Calculated properties

Crystal	Symmetry	System	Method	Remark	Calculated band gap [eV]
Na2Sr2W3O12	R32	-	DFT-HSE06	-	6.20
BaMg2F6	Fm-3m	-	DFT-HSE06	-	9.59
YH2Br	R-3m	-	r2SCAN+rVV10	-	1.97
Ba3InSe4Br	I4/mcm	-	DFT-HSE06	-	3.15
CrVO3F	Amm2	-	PBE+U	-	1.17
Na2C2	P42/mnm	start: r²SCAN	GW (G0W0 from r2SCAN)	-	7.08
Li4Ba3Ti2N6	P21/c	-	r2SCANh	-	2.25
Er2Si2O7	C2/m	-	DFT-HSE06	4f levels left out	6.71
Na2O2	Immm	-	DFT-HSE06	-	3.97
K2CuRhCl6	Fm-3m	-	DD-r2SCANH with spin-orbit coupling	-	1.34
Pb2Th3O8	I4/mmm	-	DFT-r2SCAN	-	2.78
BeSiP2	P-4m2	-	DFT-HSE06	-	1.67